CaPtO3 (Cmcm) was studied in r2SCAN, where its net magnetization equals 0.0 μB/atom. Within Meep, on r²SCAN+rVV10, Nd5AsTe4 (I4/mmm) is found to have a dense L/S contrast of the mask of 94.2 % and a mask-induced best-focus difference between two pitches of 7.0 nm. Within Boltzmann equation in r²SCAN, Ga8BiAs7 (No. 216) is found to have a max/min LTC anisotropy at 300 K (DFT-r2SCAN + BTE) of 1.00, a smallest principal value of the lattice thermal conductivity tensor at 300 K from the Boltzmann transport equation with r²SCAN of 18.41 W/m·K, an average frequency-normalised phonon broadening at 300 K at the r2SCAN level of 0.5 % and a Tr(κ_L)/3 at 300 K from DFT (r2SCAN) and the Boltzmann transport equation of 18.41 W/m·K. Within HSE06, Mg6ZrO8 (No. 225) is found to have a volume per atom of 10 Å³/atom. Within r2SCAN, a Nb4NiGe(111) slab (No. 124) (no spin) is found to have an E_vac − E_F of 4.0 eV. Within HSE06 with spin-orbit coupling where it matters, at 300 K, rhombohedral YOF (R-3m) is found to have a density of states effective mass of holes calculated with the HSE06 hybrid functional of 8.44 m_0. Within DD-RSH-CAM with spin-orbit coupling, BaCa2Y6O12 (No. 174) is found to have a calculated lowest direct band-to-band transition energy minus band gap in DD-RSH-CAM of 0.00 eV. Within HSE06 with spin-orbit coupling, on the junction's k-mesh, K2Mg3S4 (P2/c) is found to have a calculated junction material's electronic gap including spin–orbit effects of 4.14 eV. SrGeSe2 (No. 26) was studied in derived from AMSET without the carriers' screening of phonons (r²SCAN's bands fitted to HSE06's, with spin-orbit coupling), and from the phonons' Boltzmann equation (r²SCAN), where its peak n-type ZT at 300 K with the calculated lattice thermal conductivity equals 0.0488. Na4Ni3Sb2O10 (C2/m) was studied in r²SCAN+U, where its formation energy equals -1.7 eV atom⁻¹. Within r²SCAN+rVV10, a CsBi3Se5(100) slab (No. 62) is found to have an ionisation energy of 4.4 eV. Within r²SCAN+rVV10, Sc2GeTe4 (I-42d) is found to have a formation energy of -0.9 eV atom⁻¹. Within r²SCAN, intrinsic part, bands filled at 300 K, WCoB (No. 62) is found to have a r2SCAN spin Hall conductivity with spin polarization parallel to the spin current of 50 ħ/e S/cm and a σ_SH (r2SCAN) of -78 ħ/e S/cm. Within r2SCAN, SrRh2Ga2 (Fddd) is found to have a formation energy of -0.8 eV atom⁻¹. Within r²SCAN+rVV10, the (123) surface of Cu2ZnGeTe4 (I-4) is found to have a surface energy of 0.6 J/m^2. Pd5AlP (No. 123) was studied in r2SCAN, where its density equals 9.55 g/cm³, its signed distance to the hull of all other phases (positive above) equals -31 meV/atom, its atomisation energy per atom equals 4.60 eV atom⁻¹ and its density of states at the Fermi level equals 0.13 per eV per atom.